First-principles data

According to HSE06, SnGeO3 in P2_1/c (remark: doubtful: it includes the strain energy of another functional's geometry) has an E_f of -1.48 eV atom⁻¹.
According to rSCAN, CsRbMgMnF6 in Pmmm (remark: doubtful: it includes the strain energy of another functional's geometry) has an E_f of -3.27 eV atom⁻¹.
At the MS2 level, Ir4Bi4Te3S in R3 (remark: doubtful: it includes the strain energy of another functional's geometry) shows an E_f of -0.21 eV atom⁻¹.
According to LDA, a two-dimensional structure of Na2HfI6 in R-3 (1-layer) (remark: doubtful: it includes the strain energy of another functional's geometry) has an E_f of -1.36 eV atom⁻¹.
At the rVV10 level, Li2PtBr6 in P-31m shows an E_f of -1.14 eV atom⁻¹.
According to PET-OMat-S (machine-learned potential), W4C3 in R-3m has an E_f of 0.13 eV atom⁻¹.
According to PBEsol, YGe2NbO6 in Amm2 has an E_f of -2.25 eV atom⁻¹.
At the PET-OMAD-S (machine-learned potential) level, Ag4HgGe2S7 in Cc shows an E_f of -0.24 eV atom⁻¹.
At the r2SCAN level, CuCd2GaTe3S in Cm shows an E_f of -0.49 eV atom⁻¹.
At the OFR2 level, Rb2NaLaF6 in I4/m (remark: doubtful: it includes the strain energy of another functional's geometry) shows an E_f of -3.27 eV atom⁻¹.
According to MACE-MPA-0 (machine-learned potential), Mn2FeCo in I4/mmm has an E_f of 0.03 eV atom⁻¹.
According to r2SCAN, La2Pt2Ga3Ge3 in C2 has an E_f of -0.89 eV atom⁻¹.
According to PBEsol, Ta4ZnGaC2 in P-6m2 has an E_f of -0.51 eV atom⁻¹.
According to SevenNet-0 (machine-learned potential), Li2NbVSe4 in P-6m2 has an E_f of -0.98 eV atom⁻¹.
According to PBEsol, Y2TaNbN4O2 in Pm has an E_f of -1.99 eV atom⁻¹.
At the PBEsol level, VO2 in C2/m shows an E_f of -2.40 eV atom⁻¹. When VO2 (P21/c) is measured, the formation enthalpy is -713 kJ/mol (298 K).